Calculations on polar orthorhombic (Pca21) ZrO2 with Mg on 3.12% of the cation sites and Ta on 6.25% of the cation sites (zero pressure, single Zr29Ta2MgO64 SQS realization, uniform (no nucleation or domain walls) switching via Pbcm with through-plane O displacement past the cations) with r2SCAN+rVV10 (remark: not checked against measurements) yield a polarization reversal barrier of 128.1 meV per formula unit, an E_reversed − E_initial (dopants fixed in place) of -1.1 meV per formula unit and a Ps along c (ΔP/2) of 67.5 μC/cm2. Calculations on one CO molecule in GeS2 (amorphous) (lowest-energy interstitial site of one cell, centre 3.59 Å from the nearest pristine host atom, shortest contact with the host O···S 3.32 Å) with r2SCAN+rVV10 (remark: not checked against measurements; a learned potential made the glass) yield an incorporation energy E_inc (free-gas reference, negative means bound) of -0.28 eV and a ZPE correction to E_sol of 0.02 eV. With r2SCAN+rVV10, we obtain for the reaction O-Ti(NMe2)3* + H2O → O-Ti(NMe2)2(OH)* + HNMe2 (co-reactant's ligand exchange; following O-H* + Ti(NMe2)4 → O-Ti(NMe2)3* + HNMe2; the grafted Ti is bonded to two O and one OH of the surface) on hydroxylated monoclinic ZrO2(001), with 7.5 bridging OH per nm² (computational cell spanning 1.07 nm^2) a slab HOMO energy vs. vacuum after reaction (any gas-phase product removed) of -5.32 eV, a slab LUMO energy relative to vacuum after the reaction step (any gaseous product removed) of -2.47 eV and an outward dipole moment change Δμ per cell after the reaction step, relative to the surface before it, excluding any gas-phase product of -0.18 e Å. Calculations on the reaction Rh(acac)3(g) + 15/16 Si2H6(g) → Rh(s) + 15/8 SiH3OC(CH3)(CHC(CH3)(O))(g) + 9/8 CHCOH(g) + 1.406 C2H4(g) + 9/16 CO2(g) (acac: acetylacetonate) with optB88-vdW//rev-vdW-DF2 (remark: this method missed its lab check, putting depositions too far uphill) yield a ΔE_rxn (electronic) of 3.54 eV, a ΔG_rxn (200 °C, each gas at 1 bar) of 0.75 eV, a ΔG_rxn (300 °C, each gas at 1 bar) of 0.22 eV and a ΔG_rxn (400 °C, each gas at 1 bar) of -0.30 eV. Calculations on a C atom (bonded to 1 C at 1.33 Å and 3 Si at 1.97 to 1.99 Å; bonded to the added C; 0.2 Å into the 4H-SiC from the interface) at interstitial C (charge 0; 1.0 Å into the amorphous SiO2 from the interface) in a stack of SiO2 on (1-100) 4H-SiC with r2SCAN ΔSCF on HSE06 geometries (remark: atoms' shifts narrowly missed their lab check; one small model of the interface; includes a wider rearrangement of the stack; atoms move off their sites) yield a C 1s chemical shift relative to the same atom in the absence of the defect of 0.83 eV. Calculations on Zr_Hf in HfB2 (P6/mmm, #191) (element-rich limits at μi = μi(pure element) or where a vacancy formation energy reaches zero, other compounds neglected) with PBEsol on r2SCAN geometries (remark: not checked against measurements; may not be converged with the cell's size) yield a Zr impurity formation energy in the Hf-rich limit, referenced to bulk Zr of 0.00 eV and a Zr impurity formation energy in the B-rich limit, referenced to bulk Zr of -3.24 eV. Calculations on the reaction Y* + 3 F* + HI(g) → Y vacancy + YF2I(g) + HF(g) at a top Y atom (originally bonded to 3 O and 3 F) on fluorinated bixbyite Y2O3(111) with 3.1 F/nm² (in-plane supercell area: 1.94 nm2) with RPBE//r2SCAN+rVV10 (remark: r2SCAN+rVV10 missed its lab check on which materials etch) yield an overall reaction energy per atom removed of 6.18 eV. With harmonic transition-state theory on optB88-vdW//rev-vdW-DF2, we obtain for the reaction MoCp2Cl2* → MoCp2Cl* + Cl* on Mo(110) precovered with 24.0 B per nm² (periodic surface cell of 1.75 square nanometres) (remark: the same calculation in rev-vdW-DF2 missed its lab check on clean surfaces' barriers; the search may have missed a lower arrangement of the layer; may be too fast, as any rise to the separated fragments isn't counted) a decadic logarithm of the forward rate coefficient in s⁻¹ at 200 °C of 9.7, a decadic logarithm of the forward rate coefficient in s⁻¹ at 300 °C of 10.3, a decadic logarithm of the forward rate coefficient in s⁻¹ at 400 °C of 10.8 and a reactive sticking coefficient at 300 °C (log10) of 0.0.